Calculations on Si₇C (Pmm2) with vdW-DF2 (remark: doubtful: the gap is so narrow that the bands may be crossed or inverted) yield a computed Eg^dir of 0.131 eV.